rev-vdW-DF2//r²SCAN+rVV10 run on a-SiO2 with a free-OH surface coverage of 1.4 groups/nm², etch step (*O)3Si(OH) + HF(g) + H2O(g) → (*O)3SiF + H2O(g) + H2O(g) (HF replacing OH, with H2O as the proton's relay), reacting Si initially has O nearest neighbors at 1.62, 1.63, 1.65 and 1.66 Å and loses its bond to the one at 1.62 Å, 1.45 nm² cell (remark: not checked against measurements; one patch of a glass that a learned potential made; one site of one small amorphous model; the surface is metastable, as it has a lower form) finished: total binding energy of the two coadsorbed reactants relative to the free molecules and surface (negative if bound) = -1.24 eV, energy of reaction for infinitely separated reactants and products = -0.36 eV, energy of the adsorbed products relative to the separated reactants = -1.05 eV, ΔE for desorbing both volatile reaction products = 0.68 eV
RPBE//r²SCAN+rVV10 run on Ge(100)-(2×1):H with one H per dimer atom, etch step (*Ge)2(*GeH)Ge(OH) + H2O(g) + H2O(g) → (*Ge)2Ge(OH)2 + *GeH2 + H2O(g) (H2O breaking the Ge-Ge dimer bond, with a second H2O as the proton's relay), 1.28 nm² supercell (remark: not checked against measurements) finished: total binding energy of the two coadsorbed reactants relative to the free molecules and surface (negative if bound) = -0.31 eV, energy of reaction for infinitely separated reactants and products = 0.29 eV, energy of the adsorbed products relative to the separated reactants = 0.30 eV, E_des of the gaseous product = -0.01 eV
RPBE//r²SCAN+rVV10 run on (0001) surface of β-Si3N4 terminated by NH2 (6.0 nm⁻²) and NH (6.0 nm⁻²), etch step (*N)SiF3 + HF(g) + MeOH(g) → *NH + CH3OH(g) + SiF4(g) (HF breaking the last Si-N back bond, with MeOH as the proton's relay; once the site has reacted with 2 HF; the site also has a dative bond), 1.50 nm² supercell (remark: not checked against measurements; the reference surface relaxed to a lower form) finished: total binding energy of the two coadsorbed reactants relative to the free molecules and surface (negative if bound) = -0.38 eV, energy of reaction for infinitely separated reactants and products = -1.06 eV
RPBE//r²SCAN+rVV10 run on Si0.5Ge0.5(100)-(2×1), with one H on each dimer atom, etch step (*Ge)2(*GeH)SiF + HF(g) + H2O(g) → (*Ge)(*GeH)SiF2 + *GeH + H2O(g) (HF breaking the Si-Ge back bond, with H2O as the proton's relay), at the Si that starts bonded to F at 1.61, Ge at 2.38, Ge at 2.39 and Ge at 2.45 Å, whose 2.39 Å bond breaks, 1.22 nm² cell (remark: not checked against measurements; one random arrangement of the alloy) finished: total binding energy of the two coadsorbed reactants relative to the free molecules and surface (negative if bound) = -0.07 eV, energy of reaction for infinitely separated reactants and products = -0.35 eV, energy of the adsorbed products relative to the separated reactants = -0.25 eV, E_des of the gaseous product = -0.10 eV